Calculated properties

- tetragonal FeMn₄V₃ (P4/mmm): r²SCAN wavelength of the reflectance dip 600 nm, reflectance R(λ_dip) 46 %
- ZrTeSe (C2/m): r2SCAN+rVV10 ε″ (interband, 0.5 eV) 0.53, ε″ (interband, 0.75 eV) 2.0, ε″ (interband, 1 eV) 5.5, ε″ (interband, 1.25 eV) 15, ε″ (interband, 1.5 eV) 22, ε″ (interband, 2 eV) 14